{"compound": "Si(110), with one H on each top Si atom", "system": "etch step (*Si)(*SiH)SiF2 + HF(g) + HF(g) → (*SiH)SiF3 + *SiH + HF(g) (HF breaking the Si-Si back bond, with a second HF as the proton's relay; once the site has reacted with 1 HF), 1.25 nm² cell", "method": "transition-state theory on HSE06-D3(BJ)//r²SCAN+rVV10", "remark": "r2SCAN+rVV10 missed its lab check on barriers; a higher saddle may lie on the way", "log10(k/s⁻¹) for barrier crossing from the adsorbed state at 25 °C": -11.6, "log10(k/s⁻¹) for barrier crossing from the adsorbed state at 250 °C": -1.3, "log10(k/s⁻¹) for barrier crossing from the adsorbed state at 600 °C": 4.2}
{"compound": "the gas-phase dissociation TaH3 → TaH2 + H", "method": "B2GP-PLYP-D3(BJ)//ωB97X-D3(BJ)", "remark": "not checked against measurements; a ground state's spin is unsure", "bond dissociation energy at 0 K [eV]": 3.15}
{"compound": "bare (110) face of NiAl", "system": "surface Al atom (bonded to 6 Ni and 4 Al, and to C of the adsorbate; level with the adsorbate-free surface's top heavy atom) beside intact adsorbed CH3, adsorbed at an areal density of 1.08/nm²", "method": "r²SCAN ΔSCF on r²SCAN+rVV10 geometries", "remark": "its lab check passed, but had no case like this", "Al 2p3/2 binding energy shift relative to the substrate peak [eV]": 0.21, "Al 2p3/2 initial-state shift vs. the substrate line [eV]": 0.29, "final-state contribution to the Al 2p3/2 core-level shift relative to the substrate peak [eV]": -0.08}
{"compound": "the gas-phase dissociative ionization e⁻ + GaCl3(NHMe2) → GaCl3 + HNMe2⁺ + 2 e⁻", "method": "r²SCAN-D4//ωB97X-D3(BJ)", "remark": "not checked against measurements", "reaction threshold energy from thermochemistry at 0 K [eV]": 9.56}
{"compound": "reaction of adsorbed HI with adsorbed Cl to form adsorbed HCl and adsorbed I on copper (111)", "method": "RPBE//rev-vdW-DF2", "remark": "no saddle, as the path falls straight to the products; the top lies below the separated reactants or products", "proposed-path barrier height with the reactants adsorbed far apart as the zero of energy [eV]": -0.04}
{"compound": "SiC (carborundum)", "space_group": "P6₃mc, #186", "system": "interstitial Na at the (4,1) stacking fault on the (0001) plane, 4H host, Zhdanov sequence running toward the Si-terminated surface, +1 charge state, energy zero at its ground-state bulk site on the polar SF's lower-energy side", "method": "r²SCAN (VASP)", "remark": "not checked against measurements; uncertain by about 0.005 eV from the potential step across the fault", "relative energy of the site coordinated by 4 C, 0.9 Å from the fault centre towards the anion-terminated face [eV]": 1.469, "defect site energy at a distance of 0.9 Å from the central plane of the fault in the cation-face direction (coordination: 4 Si, 6 C) [eV]": 1.894, "relative energy of the site coordinated by 4 C, 1.6 Å from the fault centre towards the cation-terminated face [eV]": 1.514, "relative energy of the site coordinated by 4 Si and 6 C atoms, 1.6 Å from the fault centre towards the anion-terminated face [eV]": 1.850, "relative energy of the site coordinated by 4 C, 3.5 Å from the fault centre towards the anion-terminated face [eV]": 1.417, "defect site energy at a distance of 3.7 Å from the central plane of the fault in the cation-face direction (coordination: 3 C, 3 Si) [eV]": 0.115}
{"compound": "TiO₂:Al,F (rutile, 1 Al_Ti + 1 F_O in 8 f.u.)", "system": "film orientation: (110), biaxial strain: -2%, space group: Cm, configuration: lowest in energy found, axes: ideal rutile with a ≤ b, conditions: single domain, 0 K, fixed strain", "method": "PBEsol", "remark": "the same calculation in r2SCAN+rVV10 missed its lab check; the cell is polar, so this may be a frozen ferroelectric's response; undoped rutile TiO2 comes out much too soft", "average static dielectric constant": 56.4, "static k value in the film thickness direction": 78.3, "static εr (E ∥ a)": 57.5, "static relative permittivity along the b axis": 57.5, "zero-frequency relative permittivity for E ∥ c": 54.1}
{"compound": "amorphous HfO₂ surface bearing 6.7 OH groups per nm²", "system": "reaction O-H* + HfCp2Me2 → O-Hf(C5H5)Me2* + CpH (HfCp2Me2 = bis(cyclopentadienyl)dimethylhafnium) at a full inhibitor layer of aniline (bound by aniline + OH* → C6H6N* + H2O; 4.2 per nm²), less one molecule per cell,, in-plane cell area 1.19 nm², pressure of the gas 10 Pa", "method": "transition-state theory on r²SCAN+rVV10", "remark": "not checked against measurements; a surface atom is drawn up, over an unknown barrier; an unconfirmed saddle; one patch of a glass that a learned potential made; with estimated vibrations", "log10 of the net rate per site in s⁻¹ at 150 °C, ignoring competing reactions": -27.3, "log10 of the net rate per site in s⁻¹ at 250 °C, ignoring competing reactions": -22.6, "log10 of the net rate per site in s⁻¹ at 350 °C, ignoring competing reactions": -19.4}
{"compound": "NH₂/NH-terminated amorphous Si₃N₄ (4.3 NH₂/nm², 4.3 NH/nm²)", "system": "reaction N-H* + AlCl3 → N-AlCl2* + HCl, in-plane cell area 1.16 nm², pressure of the gas 10 Pa", "method": "transition-state theory on ωB97M-V//r²SCAN+rVV10", "remark": "r2SCAN+rVV10 missed its lab check on sticking probabilities; its edge-sharing tetrahedra may be unusually reactive; one patch of a glass that a learned potential made; the adsorbed by-product has given its proton to another atom; the slab has a lower form", "log10 of the net rate per site in s⁻¹ at 150 °C, ignoring competing reactions": -1.4, "log10 of the net rate per site in s⁻¹ at 250 °C, ignoring competing reactions": 1.4, "log10 of the net rate per site in s⁻¹ at 350 °C, ignoring competing reactions": 3.2, "log10 of the net rate per site in s⁻¹ at 450 °C, ignoring competing reactions": 4.0}
{"compound": "clean W(110) surface", "system": "reaction MoCl5 → MoCl4* + Cl* at a full inhibitor layer of trimethoxy(phenyl)silane (bound by SiPh(OMe)3 → SiC9H13O3* + ½ H2; 1.3 per nm²), less one molecule per cell,, cell footprint 1.48 nm²", "method": "rev-vdW-DF2//r²SCAN+rVV10", "remark": "not checked against measurements; an unconfirmed saddle", "apparent barrier (transition state vs. separated reactants) [eV]": -6.15, "activation barrier from the adsorbed state [eV]": 0.11, "shift of the transition-state energy by the inhibitor, inhibited less uninhibited surface, each at its best site [eV]": -0.01}
{"compound": "reaction Zn(hfac)* → Zn* + hfac* on Ir(111)", "system": "hfac: hexafluoroacetylacetonate", "method": "rev-vdW-DF2", "Zn-O bond length in the transition state (breaking bond) [Å]": 2.65, "abs(ν_imag) at the TS, rigid slab [cm-1]": 41, "net Bader charge on the adsorbate in the activated complex [e]": -0.60, "ZPVE correction to the forward barrier height [eV]": -0.03}
{"compound": "H_i in amorphous InGaZnO₄ generated with a cooling rate of 270 K/ps", "system": "q = +1, O–H configuration, O bonds to Zn/In/Zn of 1.95/2.22/2.24 Å, second-shortest H–O distance 2.17 Å", "method": "r2SCAN", "remark": "a learned potential made the glass; this method's wavenumbers just missed their lab check", "O-H stretching frequency in the harmonic approximation [cm-1]": 3608, "interatomic distance of the O–H bond [Å]": 0.974, "net atomic charge of H from Bader analysis [e]": 0.59}
{"compound": "gas-phase reaction SiH3(NEtMe) → SiH2(NEtMe) + H", "method": "ωB97M(2)//PBE0-D3(BJ)", "bond dissociation enthalpy, ΔH_298 [kJ/mol]": 374.1}
{"compound": "an O vacancy in amorphous In-Ga-Zn oxide (In:Ga:Zn = 1:3:2)", "system": "mean over sites", "method": "HSE06 (relaxed in HSE06)", "remark": "a learned potential made the glass; not checked against measurements; the RPA puts such levels lower in energy", "trap depth Ec − Et (0/2+) [eV]": 0.33, "depth of the ε(+2/0) transition level below the CBM, after any downhill hop at each charge [eV]": 0.18, "ε(+2/0) below the CBM, with both charge states at the same site [eV]": 0.42}
{"compound": "1,3-dimethylimidazol-2-ylidene adsorbed on bare β-Mo2N(001)", "system": "coverage 0.69 per nm², intact", "method": "r²SCAN+rVV10", "remark": "the surface is metastable, as it has a lower form", "shortest bond length between an C atom of the adsorbate and an Mo atom of the surface [Å]": 2.03, "shortest bond length between an N atom of the adsorbate and an Mo atom of the surface [Å]": 2.27, "largest change in C-N bond length on adsorption [Å]": 0.120}
{"compound": "2H-WS2 (P63/mmc) with P on 6.25% of the S sites (2.3×10²¹ cm⁻³)", "system": "bulk layered crystal, periodic array of neutral dopants, at the undoped r2SCAN+rVV10 lattice, no spin-orbit coupling", "method": "TASK on r²SCAN+rVV10 geometries", "remark": "the same calculation in HSE06 missed its lab check", "calculated doping-induced band gap change between the host-like band edges [eV]": -0.255}
{"compound": "unsupported monoclinic θ-Al₂O₃(100) film (C2/m, 6 cation layers)", "system": "indexed with a = 11.8 Å, b = 2.9 Å, c = 5.6 Å, (2×1) slab, each surface with 2 adsorbed NH₃ per 33 Å²", "method": "r²SCAN+rVV10", "remark": "not checked against measurements", "surface formation energy (mean of both faces, relative to the crystal and free NH3 at 0 K) [J m⁻²]": 0.26, "E_rel (refs. bulk R3̄c α phase and free NH₃, 0 K) [meV per cation]": 121.0, "energy of the crystal that it was cut from relative to the bulk α (corundum, R-3c) phase [meV per cation]": 76.9, "binding energy per adsorbed NH₃ relative to the pristine film (negative for favorable binding) [eV]": -0.751}
{"compound": "Ir(CH₂CHCH₂)(ad) + H(ad) → Ir(ad) + CH₃CHCH₂(ad) on IrSi(011) (Si termination, b < a < c)", "method": "rev-vdW-DF2", "remark": "the saddle is only one stage's, and another may be higher; the barrier may be far too high, as the path may not begin at the reactant's lowest pose; DFT didn't follow the whole path", "Ir-C bond length in the transition state (breaking bond) [Å]": 2.90, "C-H separation at the saddle point for the nascent bond [Å]": 1.10, "abs(ν_imag) at the TS, rigid slab [cm-1]": 137, "net Bader charge on the adsorbate in the activated complex [e]": -1.09, "ZPVE correction to the forward barrier height [eV]": 0.07}
{"compound": "amorphous indium gallium zinc oxide with an atomic ratio of In:Ga:Zn = 2:2:1", "system": "O atom (bonded to 2 In and 1 Ga; 2.76 Å from the defect) at interstitial H (charge -1; as H on metal; nearest metals In at 1.9 Å, In at 2.0 Å, In at 2.8 Å, In at 3.1 Å and In at 3.4 Å)", "method": "LAK on r²SCAN geometries", "remark": "such values missed their lab check; a learned potential made the glass; usually not the lowest form at this charge", "nuclear quadrupole coupling constant C_Q of ¹⁷O [MHz]": 4.88}
{"compound": "gas-phase dissociation MoCp(NH2) → MoCp + NH2", "method": "ωB97M-V//ωB97X-D3(BJ)", "remark": "not checked against measurements", "bond dissociation energy at 0 K [eV]": 4.25}
{"compound": "(001)-oriented polar orthorhombic Hf₀.₅Zr₀.₅O₂ (space group Pca2_1) between short-circuited (110)-oriented iridium electrodes", "system": "8 cation planes thick, ordered alloy, fcc Ir strained to fit the film, abrupt single-domain model, polarization counted from cubic fluorite, polarized from bottom to top, with one O moved from the film's outermost layer into the electrode at the bottom interface, one per 79 Å², neutral cell, planes counted from the interface that the polarization points away from", "method": "r²SCAN+rVV10", "remark": "not checked against measurements", "mean QTAIM charge of the cations in cation plane 1 [e]": 2.57, "mean QTAIM charge of the cations in cation plane 2 [e]": 2.67, "mean QTAIM charge of the cations in cation plane 3 [e]": 2.67, "mean QTAIM charge of the cations in cation plane 4 [e]": 2.67, "mean QTAIM charge of the cations in cation plane 5 [e]": 2.67, "mean QTAIM charge of the cations in cation plane 6 [e]": 2.67}
{"compound": "bare (100) face of TiN", "system": "reaction Hf(MeCp)2Me(OMe) → Hf(MeCp)2(OMe)* + Me* (Hf(MeCp)2Me(OMe) = methoxo(methyl)bis(methylcyclopentadienyl)hafnium), cell footprint 1.16 nm²", "method": "optB88-vdW//r²SCAN+rVV10", "remark": "r2SCAN+rVV10 missed its lab check on barriers; a higher saddle may lie on the way; crowded by its periodic images", "activation barrier from the adsorbed state [eV]": 0.66, "apparent barrier (transition state vs. separated reactants) [eV]": -0.68}
{"compound": "fluorinated wurtzite ZnO (101̄0) surface with an F coverage of 11.9 nm⁻²", "system": "reaction Zn* + 2 F* + 2 SiI4(g) → Zn vacancy + ZnI2(g) + 2 SiFI3(g) at a top Zn atom (originally bonded to 4 F and 1 O), simulation cell with a 1.34 nm² cross-section parallel to the surface", "method": "r²SCAN+rVV10", "remark": "this method missed its lab check on which materials etch; the surface is metastable, as it has a lower form", "overall ΔE per removed atom [eV]": -0.22}
{"compound": "Al₃Sc (scandium trialuminide)", "space_group": "Pm3̄m, #221", "system": "freestanding (110) thin film (t = 1.3 nm), atomic layers: 9, termination: Al on both faces", "method": "PBEsol on rescaled r²SCAN geometries", "remark": "not checked against measurements", "excess energy with respect to bulk at 0 K with metallic aluminum as the reference for surplus atoms [eV/atom]": 0.229, "excess energy per unit nominal surface area at 0 K with metallic aluminum as the reference for surplus atoms [J m⁻²]": 1.41}